ωB97M-V/SMD//B3LYP-D4 with 12 explicit outer waters run on aqueous species Zn(C6H15NO3)(H2O)2²⁺, octahedral, singlet, ligand bound by 3 alcohol OH and 1 amine N, protonated at coordinated alcohol O ×3; ligand, in any protonation state: triethanolamine finished: sum of IAO charges on the outer-shell water molecules = 0.35 e
r2SCAN on r2SCAN+rVV10 geometries run on hydroxylated rutile SnO2(110), with 4.7 terminal OH and 4.7 bridging OH per nm², surface O atom (bonded to Sn, and to Sn of the adsorbate; accepting an H bond from O; level with the adsorbate-free surface's top heavy atom) beside the adsorbed product of the step (O)2Sn(NMe2)2* + H2O → (O)2Sn(NMe2)(OH)* + HNMe2 (earlier: Sn(NMe2)4 binds at O-H and loses NMe2 as HNMe2, then the grafted group loses NMe2 as HNMe2 to another O-H), coverage 0.78 per nm² (remark: one NMe2 had taken a further hydrogen beforehand, which the equation doesn't show; the product may have lower forms) finished: ground-state QTAIM charge of O = -1.23 e, q_Bader(O) with the core hole (hole charge included) = -0.75 e
one-shot HSE06 on r2SCAN+rVV10 orbitals and geometries run on cubic GaN (100) slab model (rock salt, Fm-3m, 8 cation layers, no substrate), (2×2) surface cell of 36 Å², 2 HF adsorbed per side (remark: not checked against measurements; the film left that phase as it relaxed, and what it became depends on the search) finished: slab energy in excess of the bulk crystal and free HF at 0 K, divided by the total area of both surfaces = -5.644 J m⁻², energy with respect to bulk wurtzite (P63mc) and gas-phase HF at 0 K = 188.4 meV per cation, mean HF uptake energy per molecule, relative to the adsorbate-free film (negative if downhill) = -7.404 eV
HSE06 run on an O vacancy with added 2 H near the interface of SiO2 on 4H-SiC(11-20), 0.6 Å into the amorphous SiO2 from interface 1 (remark: one site in one model; the passivant doesn't stay bonded at the defect; not checked against measurements) finished: energy of the passivation reaction with atoms taken from or returned to H2 molecules, for a Fermi level in the middle of the 4H-SiC band gap (negative when exothermic) = -1.28 eV
rev-vdW-DF2 run on Cu adatom on single-layer 1T-PtS2 (remark: the same calculation in r2SCAN+rVV10 missed its lab check on barriers) finished: minimum activation energy for surface diffusion by hopping = 0.194 eV
rev-vdW-DF2 run on solid C8H24B2N2 (SMILES CC(C)(C)[NH+]1[BH2-][NH+](C(C)(C)C)[BH2-]1), molecular crystal, space group Pbca, Z = 4 finished: volumetric mass density = 0.997 g/cc, length of the shortest crystallographic axis = 7.265 Å, intermediate lattice parameter = 9.214 Å, largest lattice constant = 16.920 Å, lowest zone-centre optical phonon wavenumber = 11 cm-1
r2SCAN+rVV10 run on a-SiO2 (4.1 F/nm²), etch step (*O)2SiF2 + CHF3(g) → (*O)SiF3 + *OCHF2 (CHF3 breaking the Si-O back bond; once the site has reacted with 1 HF), attack on the 1.60 Å bond of the Si with pre-reaction bonds to F (1.56, 1.57 Å) and O (1.60, 1.60 Å), in a cell of 1.45 nm² (remark: this method missed its lab check on barriers; one patch of a glass that a learned potential made; one site of one small amorphous model; the surface is metastable, as it has a lower form) finished: E(TS) − E(adsorbed reactants) = 2.48 eV, transition-state energy relative to the separated reactants = 2.07 eV, E_a (reverse) = 2.50 eV, overall reaction barrier, taken as the greatest climb from any state to one after it = 2.48 eV
HSE06-D3//r2SCAN+rVV10 run on HNMe2 adsorbed on Ge(100)-(2×1), with one SH and one H on each dimer, and every SH on the same side of the row, coverage 0.78 per nm², reacted: C2H8N (with H from the surface, unbound) (remark: not checked against measurements; other products may be lower) finished: adsorption energy with surface reaction, referenced to the gas-phase molecule (exothermic negative) = -0.82 eV
ωB97M-V//ωB97X-D3(BJ) run on gaseous Nb(O)H(OiPr), name: hydrido(isopropoxo)oxoniobium (remark: not checked against measurements; a ground state's spin is unsure) finished: adiabatic ionisation potential (AIP) for forming the rearranged cation = 7.27 eV
G0W0@ωB97X-D3(BJ)//ωB97X-D3(BJ) run on gaseous Ti(NH2)4, name: tetraamidotitanium (remark: not checked against measurements) finished: IE of occupied level 7, numbered from the top with degenerate levels merged = 25.4 eV
r2SCAN+rVV10 run on lone W adatom at a square-microfaceted A step on Zr(0001) (remark: the adatom is metastable, as it's lower once it enters or rearranges the surface; the slab's magnetism may be an artefact) finished: adsorption energy difference between the foot of the step and the terrace (step minus terrace, negative if the step is favored) = -1.566 eV
HSE06 run on beta-Ga2O3 [C2/m], N on O's site next to a vacancy of Ga, on the Ga site with 4 O neighbours at a mean 1.84 Å and the O site with 3 Ga neighbours at a mean 1.87 Å, net spin 0 μB at charge -2 and 1 μB at charge -3 (remark: one charge is never the lowest (negative U); a lower electronic state was found; the pair isn't bound at some charges; one vibration describes it poorly; from an extrapolated curve; such values missed their lab check) finished: Huang–Rhys factor in charge state -3, starting from the geometry of charge state -2 = 120
PBEsol on r2SCAN geometries run on bare W(100), one impact of a neutral 25 eV He atom, incident along the normal, on a line that passes 1.46 Å from W at the top and 1.59 Å from W at the top, slab at 0 K (remark: not checked against measurements; one trajectory, not a mean; too near zero to tell its sign) finished: energy of the relaxed post-impact slab and all outgoing species at rest, relative to the initial slab plus the isolated projectile = -0.11 eV
G0W0@ωB97X-D3(BJ)//ωB97X-D3(BJ) run on gaseous MoMe(CO)3, name: tricarbonyl(methyl)molybdenum (remark: not checked against measurements) finished: IE of occupied level 7, numbered from the top with degenerate levels merged = 14.9 eV, IE of occupied level 8, numbered from the top with degenerate levels merged = 15.3 eV, IE of occupied level 9, numbered from the top with degenerate levels merged = 15.7 eV, IE of occupied level 10, numbered from the top with degenerate levels merged = 15.9 eV, IE of occupied level 11, numbered from the top with degenerate levels merged = 18.6 eV, IE of occupied level 12, numbered from the top with degenerate levels merged = 18.9 eV
r2SCAN with semicore states run on amorphous mixed oxide of indium, gallium and zinc in the atomic proportions 2:3:1, O atom (bonded to 1 In and 2 Ga at 1.85 to 2.21 Å), quenched sample no. 8, free of defects (remark: such values missed their lab check; a learned potential made the glass) finished: ¹⁷O quadrupole coupling constant (C_Q) = 4.03 MHz
PBEsol on rescaled r2SCAN geometries run on OsSi [No. 221], suspended (111)-oriented film, 0.42 nm in thickness,, 5-layer slab, Si-terminated on both sides (remark: not checked against measurements) finished: excess energy with respect to bulk at 0 K with diamond-cubic silicon as the reference for surplus atoms = 0.609 eV atom⁻¹, E_excess/A_nominal at 0 K (surplus atoms vs. diamond Si) = 1.63 J m⁻²
a mean-field microkinetic model on optB88-vdW//rev-vdW-DF2 (worse than guessing on published processes) run on thermal ALD of NiSi on Ni/Si-terminated NiSi(010) (axes b < a < c) from Ni(CH2CHCH2)2, then SiH3Cl, doses: 10 Pa for 2 s then 100 Pa for 10 s, with 5 s purges (remark: this model missed its lab check; growth from the precursor alone may be false; the precursor already loosens a ligand as it lands; the model has no sink for the precursor's carbon, so any that stays limits growth; some by-products' volatility is assumed; saturation is unsure, as dense layers rebuild the surface; self-limited growth, off the film's composition, with solid SiC favoured; the amount may depend on the film's assumed reach; not yet steady) finished: net number of Ni atoms deposited per unit area per cycle at 100 °C = 4.9 atoms/nm², net number of Si atoms deposited per unit area per cycle at 100 °C = 7.2 atoms/nm²
r2SCAN+rVV10 run on single Mg atom on freestanding monolayer 1H-MoTe2 with a V_Mo defect, where the atom settles on the sheet (remark: this method missed its lab check) finished: absolute out-of-plane displacement from the sheet mid-plane = 0.12 Å
ωB97M-V/SMD//B3LYP-D4 run on cleavage of the Si-N bond in Si(OH)3-NH2 (a Si3N4 model cluster) by aqueous F⁻, 6 added explicit waters, c(etchant) = 1 mol/L, along the associative path (remark: this method missed its lab check; the change with temperature is unreliable; ωB97M-V's Si-N barriers are far below those from measured etch rates) finished: ΔG‡(80 °C, largest rise from reactants or any earlier minimum) = 47.3 kJ/mol, log10 k (Eyring, per bond, k in s⁻¹, 80 °C, 1 M etchant) = 5.9
ωB97X-D3(BJ) run on complex of Al(N(CH3)2)2Br with HN(CH3)2 formed in the gas-phase protolysis of Al(N(CH3)2)3 by HBr, S = 0 finished: r(Al–N) of the scissile bond = 2.03 Å, Mayer bond order of the reaction's scissile Al–N bond = 0.58, r(H–Br) of the scissile bond = 3.16 Å, Mayer bond order of the reaction's scissile H–Br bond = 0.00, r(Al–Br) for the bond made in the reaction = 2.32 Å, Al–Br Mayer BO (bond made in the reaction) = 1.01
PBE0-D3(BJ)//ωB97X-D3(BJ) run on gas-phase reaction Ru(chd)(CO)2 + Si(OH)(NH2)3 → RuH(OSi(NH2)3)(chd)(CO)2, second reactant: a molecular model of a silanol on nitride; surface modeled: silicon nitride; chd: 1,3-cyclohexadiene (remark: not checked against measurements; the new group bends back onto the metal, which a surface may not allow) finished: ΔH of reaction at 298 K = -52.4 kJ/mol
DD-PBE0 on HSE06 geometries run on monoclinic ZrO2 [No. 14], pair made of Si at the Zr position and the H interstitial, charge 0, spin 1/2, about C1 symmetry, nucleus: O with 1 Si at 1.64 Å and 2 Zr at 2.16 to 2.17 Å, 1.64 Å from the atom with the most spin (remark: this charge is never the stable one) finished: Fermi contact hyperfine coupling a_iso of ¹⁷O = -13.7 MHz, anisotropic ¹⁷O hyperfine coupling constant b (A∥ = a + 2b) = -6.26 MHz, eQV_zz/h at the ¹⁷O nucleus = 2.42 MHz, local spin population from Voronoi analysis = 0.034 electrons
HSE06 run on 2H-MoS2 [P63/mmc], N on S's site next to Nb on Mo's site, 2H polytype, at the measured lattice, charge -1, Cs symmetry, local vibrational mode: the 3rd highest of 4 finished: ν_harm = 532 cm-1
ωB97M-V/SMD//B3LYP-D4 run on third transition state in the aqueous cleavage of the Ge-Ge bond of GeH2-Ge on an edge of a ten-atom cage cut from germanium and capped with H, as on a (100) face (a cluster model of germanium) by water, 3 further explicit waters, in pure water, direct path with no adduct; at this point: H transfer finished: central Ge atomic charge (IAO) = 0.68 e, leaving Ge atom charge (IAO) = -0.20 e
r2SCAN run on O-vacancy–H complex, i.e. one H sitting in V_O, in a-In2O3 (150 atoms per supercell), charge: -1, H–In bonds: 1.95 Å and 2.06 Å, nearest O to H: 2.64 Å (remark: a learned potential made the glass; this method's wavenumbers just missed their lab check) finished: wavenumber of the stiffest harmonic H mode = 1098 cm-1, net Bader charge of H = -0.50 e
r2SCAN molecular dynamics run on single layer of WS2, one impact of a neutral 5 eV H atom, at normal incidence, trajectory 0.49 Å from the outermost S and 1.42 Å from W lying 1.6 Å below the top, 0 K substrate, depths referenced to the uppermost host atom, positive downward, negative above it (remark: one trajectory, not a mean) finished: substrate kinetic energy E_k at 11.3 fs = 0.28 eV, substrate kinetic energy E_k at 13.4 fs = 0.25 eV, substrate kinetic energy E_k at 17.6 fs = 0.18 eV, substrate kinetic energy E_k at 21.8 fs = 0.10 eV, substrate kinetic energy E_k at 28 fs = 0.04 eV, substrate kinetic energy E_k at 32.2 fs = 0.06 eV
HISS run on polar orthorhombic HfO2 [No. 29], N at the O position, 3-fold Hf-coordinated O site, mean distance 2.10 Å, total magnetic moment 0 μB for q = +3 and 1 μB for q = +2 (remark: it has rearranged away from the named sites; a lower electronic state was found; the carrier changes its orbital on the way; one vibration describes it poorly; such barriers missed their lab check, and real ones can be far lower) finished: Marcus electron-capture barrier, q = +3 = 0.15 eV, classical barrier for hole capture at charge state +2 (configuration-coordinate diagram) = 0.15 eV, hole capture barrier from Marcus theory (initial charge state +2) = 0.14 eV
RPBE on rescaled PBEsol geometries run on TiN [No. 225], open-type step running in the [11-2] direction on the (111) facet with nitrogen termination, not reconstructed, height of one monolayer (remark: not checked against measurements; a single point with large forces left, so relaxing it would change the energy; may include a rearrangement that the flat terrace's cell can't make; the unreconstructed terrace may be unstable against steps; fitted to a few narrow terraces) finished: prefactor A of the repulsive energy per unit length A/w² between steps a distance w apart = 3010 meV Å
rev-vdW-DF2 run on Si2H6(a) → SiH3SiH2(a) + H(a) on the Mo(321) surface with a preadsorbed silicon density of 5.4 atoms/nm², surface cell area 1.11 nm² (remark: this method missed its lab check on clean surfaces' barriers) finished: transition-state energy relative to the gas-phase reactant = -2.82 eV
rev-vdW-DF2 run on COOH adsorbed on Ru(0001) precovered with 1.3 cod per nm², 1.59 nm² cell, cod: 1,5-cyclooctadiene (remark: this method missed its lab check on clean surfaces; the clean surface's cell may differ in width) finished: shift in adsorption energy vs. the clean surface (positive if weaker) = -0.13 eV
HSE06 run on w-AlN, pair made of Be at the Al position and Ti at the Al position, charge -1, spin 1/2, about Cs symmetry, nucleus: Al with 4 N at 1.87 to 1.92 Å, 3.26 Å from the atom with the most spin, mean of 2 alike (remark: the sign means little, as η is near 1) finished: ²⁷Al nuclear quadrupole coupling constant (NQCC) = 3.22 MHz, quadrupolar asymmetry parameter η_Q = 0.95
CCSD(T)//ωB97X-D3(BJ) run on the gas-phase dissociative ionization e⁻ + MgCp(SMe) → MgCp⁺ + SMe + 2 e⁻ (remark: not checked against measurements) finished: thermodynamic threshold energy at 0 K = 9.86 eV